Calculations on the gas-phase ion-pair formation e⁻ + MoCl(NH2) → Mo(NH2)⁺ + Cl⁻ + e⁻ with PBE0-D3(BJ)//ωB97X-D3(BJ) (remark: not checked against measurements) yield a thermodynamic energy threshold E<sub>thr</sub> at 0 K of 7.67 eV.

With B2GP-PLYP-D3(BJ)//ωB97X-D3(BJ), we obtain for the gas-phase dissociative ionization e⁻ + BMe2(AsH3) → BMe(AsH3) + CH3⁺ + 2 e⁻ (remark: not checked against measurements; a ground state's spin is unsure; the neutral has a lower form) a thermodynamic energy threshold E<sub>thr</sub> at 0 K of 13.40 eV.

Calculations on the gas-phase dissociative electron attachment e⁻ + Hf(CH2Ph)Cl3 → HfCl3 + CH2Ph⁻ with ωB97M-V//ωB97X-D3(BJ) (remark: not checked against measurements) yield a thermodynamic energy threshold E<sub>thr</sub> at 0 K of 2.18 eV.

Calculations on the gas-phase dissociative ionization e⁻ + 2-C5F8 → CF3CCCF2CF2 + F⁺ + 2 e⁻ (parent molecule: octafluoro-2-pentyne) with r2SCAN-D4//ωB97X-D3(BJ) yield a thermodynamic energy threshold E<sub>thr</sub> at 0 K of 22.69 eV.

Calculations on the gas-phase dissociative electron attachment e⁻ + MgH(tBu) → MgH + tBu⁻ with ωB97M-V//ωB97X-D3(BJ) (remark: not checked against measurements) yield a thermodynamic energy threshold E<sub>thr</sub> at 0 K of 2.23 eV.

Calculations on the gas-phase dissociative electron attachment e⁻ + BClI → BI⁻ + Cl with ωB97M-V//ωB97X-D3(BJ) (remark: not checked against measurements) yield a thermodynamic energy threshold E<sub>thr</sub> at 0 K of 3.13 eV.

Calculations on the gas-phase dissociative ionization e⁻ + (SiMeCl2)2 → CH3SiCl2SiCl2⁺ + CH3 + 2 e⁻ (parent molecule: 1,1,2,2-tetrachloro-1,2-dimethyldisilane) with r2SCAN-D4//ωB97X-D3(BJ) (remark: not checked against measurements) yield a thermodynamic energy threshold E<sub>thr</sub> at 0 K of 10.86 eV.

With B2GP-PLYP-D3(BJ)//ωB97X-D3(BJ), we obtain for the gas-phase dissociative ionization e⁻ + Co(CO)2(NO)(N2) → Co(CO)2(N2) + NO⁺ + 2 e⁻ (remark: not checked against measurements; spin-contaminated) a thermodynamic energy threshold E<sub>thr</sub> at 0 K of 11.22 eV.

With PBE0-D3(BJ)//ωB97X-D3(BJ), we obtain for the gas-phase ion-pair formation e⁻ + CdH2 → CdH⁺ + H⁻ + e⁻ (remark: not checked against measurements) a thermodynamic energy threshold E<sub>thr</sub> at 0 K of 9.95 eV.

Calculations on the gas-phase ion-pair formation e⁻ + TiMeF → TiMe⁺ + F⁻ + e⁻ with CCSD(T)//ωB97X-D3(BJ) (remark: not checked against measurements) yield a thermodynamic energy threshold E<sub>thr</sub> at 0 K of 9.59 eV.

Calculations on gas-phase PH<sub>3</sub>⁺ formation via e⁻ + TaCl<sub>5</sub>(PH<sub>3</sub>) → TaCl<sub>5</sub> + PH<sub>3</sub>⁺ + 2e⁻ with PBE0-D3(BJ)//ωB97X-D3(BJ) (remark: not checked against measurements) yield a thermodynamic energy threshold E<sub>thr</sub> at 0 K of 10.41 eV.

With ωB97M-V//ωB97X-D3(BJ), we obtain for gas-phase OH⁺ formation via e⁻ + PO<sub>2</sub>(OH) → PO<sub>2</sub> + OH⁺ + 2e⁻ (remark: not checked against measurements) a thermodynamic energy threshold E<sub>thr</sub> at 0 K of 17.52 eV.

Calculations on the gas-phase dissociative ionization e⁻ + SiCl3(OPh) → SiCl2(OPh) + Cl⁺ + 2 e⁻ with PBE0-D3(BJ)//ωB97X-D3(BJ) (remark: not checked against measurements) yield a thermodynamic energy threshold E<sub>thr</sub> at 0 K of 17.66 eV.

With r2SCAN-D4//ωB97X-D3(BJ), we obtain for the gas-phase dissociative ionization e⁻ + MoEtCl3 → MoEtCl2 + Cl⁺ + 2 e⁻ (remark: not checked against measurements) a thermodynamic energy threshold E<sub>thr</sub> at 0 K of 16.99 eV.

With r2SCAN-D4//ωB97X-D3(BJ), we obtain for the gas-phase dissociative ionization e⁻ + tBuOH → OtBu⁺ (rearranged) + H + 2 e⁻ (parent molecule: tert-butanol) a thermodynamic energy threshold E<sub>thr</sub> at 0 K of 10.18 eV.

Calculations on the gas-phase ion-pair formation e⁻ + SiMe3(NHMe) → SiMe3⁻ + NHMe⁺ (rearranged) + e⁻ with r2SCAN-D4//ωB97X-D3(BJ) (remark: not checked against measurements) yield a thermodynamic energy threshold E<sub>thr</sub> at 0 K of 9.51 eV.